cubic VMo3 (Fm-3m); SG4 (remark: without LO-TO splitting); top zone-centre optical mode 282 cm⁻¹
trigonal In4Al2N3As3 (P3m1); PET-MAD-S 1.6 (machine-learned potential) (remark: without LO-TO splitting); top zone-centre optical mode 748 cm⁻¹